Computed values

Task: estimate the MGGAC result for substitutional Ta on the Mo site (Ta_Mo) (site 1 of 3) in hexagonal C7Mo5W2 (space group P-6m2, No. 187) (6.67% Ta-doped).
Answer: D(E) averaged from about 0.4 eV below to about 0.4 eV above E_F 0.213 states/eV per atom

Q: What does HSE give for substitutional Ga on the Si site (Ga_Si) (6-fold site) in triclinic Au3Si2Sr (space group P-1, No. 2) (on 1 of 8 sublattice sites)?
A: The D(E) averaged from about 0.4 eV below to about 0.4 eV above E_F is 0.302 states/eV per atom.

Task: estimate the DFT-LDA result for W substituting for Pt in fluorite-type PtAl2 (space group Fm-3m) (1 in 8).
Answer: D(E) averaged from about 0.4 eV below to about 0.4 eV above E_F 0.474 states/eV per atom

Task: estimate the HSE result for substitutional P on the Sb site (P_Sb) in hexagonal AsSb3Zr5 (space group P6_3/mcm, No. 193) (on 1 of 12 sublattice sites).
Answer: D(E) averaged from about 0.4 eV below to about 0.4 eV above E_F 0.436 states/eV per atom

Task: estimate the SOGGA result for SrCa2Ga2 (space group I4/mmm).
Answer: D(E) averaged from about 0.4 eV below to about 0.4 eV above E_F 0.855 states/eV per atom

Q: What does MS0 give for Fe substituting for Co (site 3 of 5) in Ir2Rh3Co5 (space group P3m1) (20% Fe)?
A: The D(E) averaged from about 0.4 eV below to about 0.4 eV above E_F is 0.993 states/eV per atom, the spin polarization near E_F is -6.95 %, the total magnetization of the cell is 10.37 Bohr magnetons and the highest spin magnetic moment among all atomic sites is 2.927 Bohr magnetons.

Task: estimate the TM result for Zr13Re2Te12 (space group Cm) (far pair).
Answer: D(E) averaged from about 0.4 eV below to about 0.4 eV above E_F 0.595 states/eV per atom

Task: estimate the MS1 result for tetragonal Au3In4La (space group P4/mmm, No. 123).
Answer: D(E) averaged from about 0.4 eV below to about 0.4 eV above E_F 0.405 states/eV per atom

Q: What does HSE give for SrScP (space group P4/nmm)?
A: The D(E) averaged from about 0.4 eV below to about 0.4 eV above E_F is 0.570 states/eV per atom.

Task: estimate the r2SCAN+SOC result for a neutral C vacancy (next to 1 Nb and 5 Ta) in Ta3NbV2C6 (space group P4mm) (48-atom cell).
Answer: D(E) averaged from about 0.4 eV below to about 0.4 eV above E_F 0.437 states/eV per atom

Q: What does HSE give for hexagonal Ge6HfNi6 (space group P6/mmm, No. 191)?
A: The D(E) averaged from about 0.4 eV below to about 0.4 eV above E_F is 0.394 states/eV per atom.

Q: What does HSE give for substitutional Pd on the Rh site (Pd_Rh) in orthorhombic MgRhZr (space group Pnma, No. 62) (on 1 of 8 sublattice sites)?
A: The D(E) averaged from about 0.4 eV below to about 0.4 eV above E_F is 0.485 states/eV per atom.

Task: estimate the r²SCAN result for substitutional Pd on the Fe site (Pd_Fe) in L21 Co2FeSi (on 1 of 8 sublattice sites).
Answer: D(E) averaged from about 0.4 eV below to about 0.4 eV above E_F 0.283 states/eV per atom, spin polarization near E_F 5.91 % and highest spin magnetic moment among all atomic sites 3.119 Bohr magnetons

Q: What does HSE03 give for hexagonal B6NbSc2 (space group P6/mmm, No. 191)?
A: The D(E) averaged from about 0.4 eV below to about 0.4 eV above E_F is 0.149 states/eV per atom.

Q: What does r2SCAN+rVV10 give for neutral interstitial O (O_i) in tetragonal Al6Cu2IrRu3 (space group P4/mmm, No. 123) (48-atom host supercell)?
A: The D(E) averaged from about 0.4 eV below to about 0.4 eV above E_F is 0.450 states/eV per atom.

Task: estimate the GGA-PBEsol result for tetragonal Ca2NNiPt (space group P4/mmm, No. 123).
Answer: D(E) averaged from about 0.4 eV below to about 0.4 eV above E_F 0.388 states/eV per atom

Q: What does GGA-PBEsol give for neutral Ge on the Si site (Ge_Si) (site 2 of 5) in orthorhombic ordered W0.75Mo0.25Ge0.25Si1.75 (space group Imm2, No. 44) (36-atom host supercell)?
A: The D(E) averaged from about 0.4 eV below to about 0.4 eV above E_F is 0.146 states/eV per atom.

Task: estimate the DFT-LDA result for substitutional Sb on the Ir site (Sb_Ir) in L10 IrNb (on 1 of 16 sublattice sites).
Answer: D(E) averaged from about 0.4 eV below to about 0.4 eV above E_F 0.751 states/eV per atom

Q: What does HSE03 give for tetragonal AgAu2 (space group I4_1/amd, No. 141)?
A: The D(E) averaged from about 0.4 eV below to about 0.4 eV above E_F is 0.266 states/eV per atom.

Q: What does BEEF-vdW give for Al substituting for Zn in BaZnGe3 (space group I4mm) (1 in 5)?
A: The D(E) averaged from about 0.4 eV below to about 0.4 eV above E_F is 0.324 states/eV per atom.

Q: What does HSE give for orthorhombic Al6CuNi3 (space group Amm2, No. 38)?
A: The D(E) averaged from about 0.4 eV below to about 0.4 eV above E_F is 0.159 states/eV per atom.

Task: estimate the rev-vdW-DF2 result for 2H-niobium(IV) sulfide.
Answer: D(E) averaged from about 0.4 eV below to about 0.4 eV above E_F 0.713 states/eV per atom

Q: What does mBEEF give for neutral interstitial B (B_i) in cubic Rh7W (space group Fm-3m, No. 225) (32-atom host supercell)?
A: The D(E) averaged from about 0.4 eV below to about 0.4 eV above E_F is 0.983 states/eV per atom.

Q: What does vdW-DF2 give for substitutional Ti on the Sc site (Ti_Sc) in tetragonal Rh2ScZr (space group P4/mmm, No. 123) (on 1 of 8 sublattice sites)?
A: The D(E) averaged from about 0.4 eV below to about 0.4 eV above E_F is 0.899 states/eV per atom.

Task: estimate the BEEF-vdW result for a neutral Ru vacancy (V_Ru) (next to 6 Ru and 8 Ta) in orthorhombic CuRu4Ta3 (space group Pmmm, No. 47) (32-atom host supercell).
Answer: D(E) averaged from about 0.4 eV below to about 0.4 eV above E_F 0.440 states/eV per atom

Q: What does HSE give for substitutional Ti on the Ru site (Ti_Ru) in tetragonal RuSiY (space group P4/nmm, No. 129) (on 1 of 8 sublattice sites)?
A: The D(E) averaged from about 0.4 eV below to about 0.4 eV above E_F is 0.495 states/eV per atom.

Task: estimate the r2SCAN+rVV10 result for tetragonal CoHf2Ni3Si4 (space group P-4m2, No. 115).
Answer: D(E) averaged from about 0.4 eV below to about 0.4 eV above E_F 0.465 states/eV per atom, spin polarization near E_F 4.52 % and highest spin magnetic moment among all atomic sites 0.898 Bohr magnetons

Q: What does r2SCAN+D3(BJ) give for orthorhombic SSeTi (space group Cmc2_1, No. 36)?
A: The D(E) averaged from about 0.4 eV below to about 0.4 eV above E_F is 0.289 states/eV per atom.

Task: estimate the r²SCAN result for tetragonal RuTi2 (space group P4/mmm, No. 123).
Answer: D(E) averaged from about 0.4 eV below to about 0.4 eV above E_F 0.780 states/eV per atom

Q: What does GGA-PBEsol give for neutral interstitial H (H_i) in cubic HfRh2Zn (space group Fm-3m, No. 225) (32-atom host supercell)?
A: The D(E) averaged from about 0.4 eV below to about 0.4 eV above E_F is 0.334 states/eV per atom.

Task: estimate the r²SCAN result for substitutional Co on the Cr site (Co_Cr) in cubic Cr4MoSc (space group F-43m, No. 216) (6.25% Co-doped).
Answer: D(E) averaged from about 0.4 eV below to about 0.4 eV above E_F 0.863 states/eV per atom

Q: What does r²SCAN give for monoclinic Se4SnTa2 (space group Cm, No. 8)?
A: The D(E) averaged from about 0.4 eV below to about 0.4 eV above E_F is 0.364 states/eV per atom.